| Formula | System | Functional | Length of the new Si-O bond in the product (shorter of two) [Å] | Length of the new Si-O bond in the product (longer of two) [Å] |
|---|---|---|---|---|
| (2×1) Si(100) with H on every dimer atom, one each | etch step (*Si)2(*SiH)SiH + H2O2(g) → (*Si)(*SiH)SiH(OH) + *Si(OH) (H2O2 breaking the Si-Si back bond), surface unit cell of 1.18 nm² | r2SCAN+rVV10 | 1.68 | 1.71 |